Calculated properties

GGA-PBEsol predicts that AgCd2GaTe4 (Pm, No. 6) has a lattice parameter a of 7.359 angstrom, a cell length b of 4.471 angstrom, a c-axis length of 7.813 angstrom, a mass density of 5.896 g/cm^3, an average nearest-neighbour interatomic distance of 2.682 angstrom and a β (conventional cell) of 90.18 °.

r²SCAN predicts that PdAuAg4 (C2/m) has a lattice parameter a of 9.063 angstrom, a cell length b of 4.114 angstrom, a c-axis length of 5.712 angstrom, a mass density of 12.07 g/cm^3, an average nearest-neighbour interatomic distance of 2.836 angstrom and a β (conventional cell) of 108.2 °.

HSE gives Cd2HgZnTe4 (Amm2, No. 38) a lattice parameter a of 4.562 angstrom, a cell length b of 9.125 angstrom, a c-axis length of 12.94 angstrom, a mass density of 6.171 g/cm^3, an average nearest-neighbour interatomic distance of 2.756 angstrom and an average distance from Hg to its 4 nearest neighbors of 2.819 angstrom.

HSE06+D3 predicts that InGa5Se5S (Cm) has a lattice parameter a of 16.55 angstrom, a cell length b of 3.778 angstrom, a c-axis length of 11.98 angstrom, a mass density of 4.862 g/cm^3, an average nearest-neighbour interatomic distance of 2.438 angstrom and a β (conventional cell) of 125.7 °.

r²SCAN gives Si-site Fe (Fe(Si)) (next to 8 Mo and 2 Si) in Mo5Si3 (C2/c, No. 15) (1 out of 12) a lattice parameter a of 10.81 angstrom, a cell length b of 9.653 angstrom, a c-axis length of 4.866 angstrom, an average distance from the dopant site to its 10 nearest neighbors of 2.532 angstrom and a volume change per atom of -0.271 %.

r²SCAN gives a 2D form of Sc2PTe2 a lattice parameter a of 3.804 angstrom and a z_max − z_min of the atomic positions of 6.868 angstrom.

r²SCAN predicts that La2Pd3Zn6 (P-62m, No. 189) has a lattice parameter a of 7.692 angstrom, a c-axis length of 4.099 angstrom, a mass density of 7.822 g/cm^3, an average nearest-neighbour interatomic distance of 2.671 angstrom and a min. internuclear distance of 2.524 angstrom.

r²SCAN predicts that Cd2HgSe2Te (P3m1, No. 156) has a lattice parameter a of 4.447 angstrom, a c-axis length of 10.87 angstrom, a mass density of 6.340 g/cm^3, an average nearest-neighbour interatomic distance of 2.694 angstrom and a min. internuclear distance of 2.669 angstrom.

r²SCAN gives Ge-site Al (Al(Ge)) (site 2 of 4) in Zr2CuGe4 (Cmcm, No. 63) (x_Al = 12.5%) a lattice parameter a of 3.808 angstrom, a cell length b of 33.20 angstrom, a c-axis length of 3.819 angstrom, an average distance from the dopant site to its 6 nearest neighbors of 2.687 angstrom and a volume change per atom of 0.094 %.

r²SCAN gives Ti-site W (W(Ti)) in TiNb2Ga4 (I4/mmm, No. 139) (1 out of 4) a lattice parameter a of 6.478 angstrom, a c-axis length of 5.513 angstrom, an average distance from the dopant site to its 4 nearest neighbors of 2.709 angstrom and a volume change per atom of -0.648 %.

r²SCAN predicts that In substituting for Mg in BaMgAg (Pnma) (1 in 8) has a lattice parameter a of 8.096 angstrom, a cell length b of 4.910 angstrom, a c-axis length of 9.236 angstrom, an average distance from the dopant site to its 4 nearest neighbors of 3.066 angstrom and a volume change per atom of -0.643 %.

r²SCAN predicts that In6AlSb7 (Imm2, No. 44) has a lattice parameter a of 4.599 angstrom, a cell length b of 32.18 angstrom and a c-axis length of 6.492 angstrom.

GGA-PBEsol predicts that Cr4AgZnS8 (F-43m) has a lattice parameter a of 9.928 angstrom.

r²SCAN predicts that MoCoGa (F-43m, No. 216) has a lattice parameter a of 5.582 angstrom.

HSE gives Pb4S3Se (Pmmn, No. 59) a lattice parameter a of 4.247 angstrom, a cell length b of 6.037 angstrom, a c-axis length of 17.01 angstrom, a mass density of 7.646 g/cm^3, an average nearest-neighbour interatomic distance of 2.986 angstrom and a min. internuclear distance of 2.976 angstrom.

GGA-PBEsol gives a slab cut parallel to the (111) plane of Cu2P (with a thickness of about 12 Å) a lattice parameter a of 3.842 angstrom, an average nearest-neighbour interatomic distance of 2.308 angstrom and a z_max − z_min of the atomic positions of 10.11 angstrom.